Computed values

Crystal & System & Functional & Remark & Result \\
\hline
reaction cyclo[CH(Si)CHCHCHCH]* → (Cp)* + Si* on Si-terminated PtSi(011) (axes b < a < c) & - & optB88-vdW//rev-vdW-DF2 & not checked against measurements & reaction energy at infinite separation of the adsorbed species 0.31 eV \\
bare Cu(111) surface & reaction [C5HF6O2]* + Hf(NMe2)4 → NMe2* + [C5HF6O2]Hf(NMe2)3* (Hf(NMe2)4 = tetrakis(dimethylamido)hafnium) at a full inhibitor layer of hexafluoroacetylacetone (enol) (bound by Hhfac → C5HO2F6* + ½ H2; 2.7 per nm²), 1.48 nm² surface unit cell & optB88-vdW//r2SCAN+rVV10 & not checked against measurements; a surface atom is drawn up, over an unknown barrier & energy of the adsorbed products relative to the separated reactants -0.27 eV \\
isomerization of the cyclic adsorbate cyclo[C(CHC)CCHCHCH]* to ring-opened CCHCHCHCCHC* on Rh(211) & - & RPBE//rev-vdW-DF2 & not checked against measurements & reaction energy at infinite separation of the adsorbed species -0.28 eV \\
amorphous TiO2 surface bearing 4.1 OH groups per nm² & reaction O-H* + HfCl4 → O-HfCl3* + HCl, 1.46 nm² surface unit cell & ωB97M-V//r2SCAN+rVV10 & not checked against measurements; one patch of a glass that a learned potential made & energy of the adsorbed products relative to the separated reactants -1.73 eV; reaction energy from the separated reactants to the separated products -1.19 eV; E_des of the gaseous product 0.54 eV \\
pristine Si0.5Ge0.5(100) with tilted dimers in a p(2×2) arrangement & reaction AsH3 → AsH2* + H*, 1.22 nm² surface unit cell & HSE06-D3(BJ)//r2SCAN+rVV10 & not checked against measurements; one random arrangement of the alloy & energy of the adsorbed products relative to the separated reactants -1.87 eV \\
elementary step SiCl2(CH3)2* + * → SiCl(CH3)2* + Cl* on Ni(111) & - & optB88-vdW//rev-vdW-DF2 & not checked against measurements & reaction energy at infinite separation of the adsorbed species -1.04 eV \\
ligand dissociation step on Al-terminated gamma-TiAl(110) (Al(CH3CH(CH2)CH3)(CH3)* → Al(CH3)* + CH3CH(CH2)CH3*) & - & RPBE//rev-vdW-DF2 & this method puts whole depositions too far uphill & reaction energy at infinite separation of the adsorbed species -0.21 eV \\
amorphous Al2O3 at a coverage of 7.2 OH/nm² after conversion of one O-H* site to O-Ru(EtCp)* by Ru(EtCp)₂ with release of EtCpH & reaction Ru(EtCp)* + H2 → RuH* + EtCpH, 1.11 nm² surface unit cell & HSE06-D3(BJ)//r2SCAN+rVV10 & not checked against measurements; one patch of a glass that a learned potential made; the reference surface relaxed to a lower form; the slab has a lower form & energy of the adsorbed products relative to the separated reactants 0.32 eV; ΔE_rxn (separated reactants → separated products, surface annealed) 3.16 eV \\
the reaction Ta((CH3)3CN)* → Ta(CH3C(CH2)(CH3)N)* + H* on Al-terminated Al3Ta(110) & - & optB88-vdW//rev-vdW-DF2 & this method puts whole depositions too far uphill & reaction energy at infinite separation of the adsorbed species 0.57 eV \\
bare tetragonal SrTiO3(001), TiO2-ended & etch step *Ti + *OH + HBr(g) → *Ti-Br + H2O(g) (HBr turning OH into H2O, with its Br going to Ti; once the site has reacted with 1 HBr), 1.21 nm² cell & RPBE//r2SCAN+rVV10 & not checked against measurements; the reference surface relaxed to a lower form & reaction energy from the separated reactants to the separated products -0.19 eV; reaction energy from the separated reactants to the adsorbed products, before desorption -0.68 eV; desorption energy of the volatile product 0.49 eV \\
otherwise H-terminated 4H-SiC(000-1) with bilayer steps & reaction F* + H* → HF(g) (recombinative desorption) at two neighbouring atoms of a step's edge (Si-F and Si-H), surface cell area 2.62 nm² & RPBE//r2SCAN+rVV10 & not checked against measurements; a structure isn't fully relaxed; its electronic state is in doubt & energy of reaction to the separated products 4.00 eV \\
decomposition of the BO adsorbate to B and O adatoms on iridium (211) & - & r2SCAN+rVV10//rev-vdW-DF2 & not checked against measurements & reaction energy at infinite separation of the adsorbed species 0.12 eV \\
AlN(10-10), with one NH2 on each top Al and one H on each top N & reaction N-H* + SiH(NMe2)3 → N-SiH(NMe2)2* + HNMe2 (first ligand exchange), 0.93 nm² cell & RPBE//r2SCAN+rVV10 & not checked against measurements; other bonds change too & reaction energy from separated reactants to separated products 0.45 eV; reaction energy from separated reactants to adsorbed products, before desorption 0.60 eV; desorption energy of the gas-phase product -0.15 eV \\
CH3O(ads) → HCHO(ads) + H(ads) on NiSi(111) with mixed Ni/Si termination & - & optB88-vdW//rev-vdW-DF2 & not checked against measurements & reaction energy at infinite separation of the adsorbed species -0.12 eV \\
Mo(NH3)Cl3* dissociation to Mo(NH3)Cl2* and Cl* on the Mo/N termination of β-Mo2N(001) & - & r2SCAN+rVV10//rev-vdW-DF2 & this method puts whole depositions too far uphill & reaction energy at infinite separation of the adsorbed species -0.23 eV \\
CH3I* -> CH3* + I* on IrSi(011) with Si termination, in the b < a < c setting & - & r2SCAN+rVV10//rev-vdW-DF2 & not checked against measurements & reaction energy at infinite separation of the adsorbed species -1.96 eV \\
bare Mo(110) surface & reaction MoCl5 → MoCl5* (between the inhibitors) at a full inhibitor layer of 1-octanethiol (bound by OctSH → C8H17S* + ½ H2; 5.9 per nm²), less one molecule per cell,, 1.54 nm² surface unit cell & optB88-vdW//r2SCAN+rVV10 & not checked against measurements; its electronic state is in doubt; the inhibitors move aside, over an unknown barrier; the reference layer relaxed to a lower form & energy of the adsorbed products relative to the separated reactants -3.93 eV \\
bare W(110) & reaction [C4H7O]* + Hf(MeCp)2Me(OMe) → Me* + [C4H7O]Hf(MeCp)2(OMe)* (Hf(MeCp)2Me(OMe) = methoxo(methyl)bis(methylcyclopentadienyl)hafnium) at a full inhibitor layer of butanal (bound by butanal → C4H7O* + ½ H2; 4.0 per nm²), less one molecule per cell,, 1.48 nm² cell & r2SCAN+rVV10 & not checked against measurements & energy of the adsorbed products relative to the separated reactants -1.13 eV \\
otherwise clean Ge(001)-2×1 & reaction Cl* + H* → HCl(g) (recombinative desorption) at neighbouring atoms of two dimers in one row (Ge-Cl and Sn-H), 2.56 nm² cell & RPBE//r2SCAN+rVV10 & not checked against measurements & energy of reaction to the separated products 0.72 eV; reaction energy, final state = products on the surface before desorption 0.75 eV; desorption energy of the gas-phase product -0.03 eV \\
CH2NCH* dissociation to CH2NC* + H* on Ni-terminated δ-Ni2Si(100) (cell axes ordered b < a < c) & - & RPBE//rev-vdW-DF2 & not checked against measurements & reaction energy at infinite separation of the adsorbed species 0.16 eV \\
C2H5* dissociation to C2H4* + H* over Si-terminated TiSi(210) (lattice constants b < c < a) & - & rev-vdW-DF2 & not checked against measurements & reaction energy at infinite separation of the adsorbed species 0.29 eV \\
densified form of amorphous SiO2 & reaction Si-O + H2O → Si-OH + H-O of one molecule with one Si-O bond, one typical bond, r = 1.62 Å, θ(Si–O–Si) = 137°, nearest neighbors of attacked Si: 4 O, of leaving O: 2 Si & PBE0-D3(BJ) on r2SCAN+rVV10 geometries & the same calculation in r2SCAN+rVV10 missed its lab check on reaction energies; the glass is a bond-switching model; other bonds change too; the attacked bond doesn't fully break & overall reaction energy from the free gas molecule and guest-free glass to the product (negative if downhill) 1.03 eV \\
bare Ru(0001) surface & reaction Ru(EtCp)(dmpd) → C14H19Ru* + H* (by C-H scission; Ru(EtCp)(dmpd) = (2,4-dimethylpentadienyl)(ethylcyclopentadienyl)ruthenium) at a full inhibitor layer of (dimethylamino)trimethylsilane (bound by SiMe3(NMe2) → SiC5H14N* + ½ H2; 1.9 per nm²), less one molecule per cell,, 1.57 nm² surface unit cell & r2SCAN+rVV10 & not checked against measurements & energy of the adsorbed products relative to the separated reactants -2.27 eV \\
F-terminated Si(111) with one F per top-layer Si atom & etch step (*Si)3SiF + F2(g) → (*Si)2SiF2 + *SiF (F2 breaking the Si-Si back bond), surface unit cell of 1.15 nm² & RPBE//r2SCAN+rVV10 & not checked against measurements & ΔE from the separated reactants to the product -5.57 eV \\